## BaAg2Al(11-20) slab (R-3m, #166), 11.4 Å slab
DFT-HSE06 results
work function: 3.10 eV

## ScHfRhZn (F-43m), neutral Rh vacancy, 32-atom cell, from the pure elements
r2SCAN+SOC results
remark: doubtful: it includes the strain energy of another functional's geometry
energy of formation: 3.02 eV

## MnPt2Se6, sheet
DFT-PBEsol results
electron affinity (EA): 4.91 eV

## InGa2AlAs4 (C2/m, #12), neutral Cu interstitial, supercell of 32 atoms
DFT-r2SCAN results
DOS near EF (about ±0.4 eV): 0.291 states/eV per atom

## CuHgInTe3 (Cm, #8), neutral native Cu interstitial, 36-atom cell, μi = μi(pure element)
r2SCAN+rVV10 results
remark: doubtful
energy of formation: 1.22 eV

## Au3Ag4 (Immm, #71)
DFT-HSE06 results
DOS near EF (about ±0.2 eV): 0.206 states/eV per atom

## CoPd2Al3 (P4/mmm, #123), Fe replacing Co, 1 out of 4
DFT-r2SCAN results
remark: doubtful
DOS near EF (about ±0.4 eV): 0.345 states/eV per atom
spin polarization near the Fermi level: -2.18 %
net magnetic moment of the simulation cell (spin only): 0.997 μ_B
largest atomic spin magnetic moment: 1.309 μ_B

## Cu3AsS4 (P-43m, #215), W replacing Cu, 1 out of 12
optPBE-vdW results
remark: doubtful: it includes the strain energy of another functional's geometry
substitutional energy: -0.36 eV